Calculated properties

Task: estimate the r2SCAN+D3(BJ) result for β-gold monoselenide (remark: without LO-TO splitting).
Answer: ω_max(Γ) 228 cm^-1

Q: What does PBEsol give for Ba3V2O8 [R-3m] (-1% biaxial strain in the (0001) plane) (remark: without LO-TO splitting)?
A: The ω_max(Γ) is 860 cm^-1.

Task: estimate the HSE06 result for Co1 Ga1 [P213, no. 198] (remark: doubtful: the run may have ended in a false, metastable or unconverged electronic or spin state; without LO-TO splitting).
Answer: ω_max(Γ) 386 cm^-1

Task: estimate the MACE-MPA-0+D3(BJ) (machine-learned potential) result for Cd1 Cs1 Li1 Se2 [I-4m2, no. 119] (remark: without LO-TO splitting).
Answer: ω_max(Γ) 312 cm^-1

Q: What does WC give for Al1 K2 Te4 Tl1 [I-42m, no. 121] (remark: without LO-TO splitting)?
A: The ω_max(Γ) is 288 cm^-1.

Q: What does PBEsol give for Ag1 Cs1 Mg1 Se2 [Cmme, no. 67] (remark: without LO-TO splitting)?
A: The ω_max(Γ) is 336 cm^-1.

Q: What does SevenNet-l3i5 (machine-learned potential) give for Ti2SiC [P4/mmm] (+1% uniaxial strain along [100]) (remark: without LO-TO splitting)?
A: The ω_max(Γ) is 527 cm^-1.

Task: estimate the PET-OMAD-S (machine-learned potential) result for C1 Ge2 Si4 Sn1 [Pm, no. 6] (remark: without LO-TO splitting).
Answer: ω_max(Γ) 734 cm^-1